First-principles data

Within harmonic transition-state theory on rev-vdW-DF2, the dissociation step *Mo(C6H6)(CO) → *Mo(C6H6) + *CO on O/Mo(110) with 8.0 O atoms per nm² already on the surface (1.12 nm² cell) (remark: this method missed its lab check on clean surfaces' barriers; the layer rearranges into a higher form than its reference, and a lower one may exist; the barrier may be too high, as the path starts above the reactants' lowest state) is found to have a log10 k_fwd (s⁻¹) at 200 °C of 0.2, a log10 k_fwd (s⁻¹) at 300 °C of 2.3 and a log10 k_fwd (s⁻¹) at 400 °C of 3.8.

Within harmonic transition-state theory on optB88-vdW//rev-vdW-DF2, CH2C(CH2)CH2O* + O* → CH2C(CH2)CHO* + OH* on Ru(10-11) (remark: the same calculation in rev-vdW-DF2 missed its lab check on barriers) is found to have a log10 of the forward rate constant in s⁻¹ at 200 °C, per site at unit coverages of -2.1, a log10 of the forward rate constant in s⁻¹ at 300 °C, per site at unit coverages of 0.5, a log10 of the forward rate constant in s⁻¹ at 400 °C, per site at unit coverages of 2.4 and a log10 of the reverse rate constant in s⁻¹ at 300 °C, per site at unit coverages of 0.2.

Within harmonic transition-state theory on RPBE//rev-vdW-DF2, the reaction Rh(acac)3* → Rh(CH3C(O)CHC(CH2)O)(acac)2* + H* on Rh(111) precovered with 10.2 Si per nm² (1.57 nm² cell, acac: acetylacetonate) (remark: the barrier may be too high, as the path starts above the reactants' lowest state; the surface itself rearranges; may be too fast, as any rise to the separated fragments isn't counted; the reactant is unbound in this method, so this means little) is found to have a log10 k_fwd (s⁻¹) at 200 °C of -5.3, a log10 k_fwd (s⁻¹) at 300 °C of -2.4 and a log10 k_fwd (s⁻¹) at 400 °C of -0.3.

CH3CHOH(a) → CH3CHO(a) + H(a) on the Ir(111) facet was studied in harmonic transition-state theory on rev-vdW-DF2 (remark: this method missed its lab check on barriers), where its log10 k_fwd (s⁻¹) at 200 °C equals 7.4, its log10 k_fwd (s⁻¹) at 300 °C equals 8.4, its log10 k_fwd (s⁻¹) at 400 °C equals 9.1 and its log10 of the reverse rate constant in s⁻¹ at 300 °C, per site at unit coverages equals 7.2.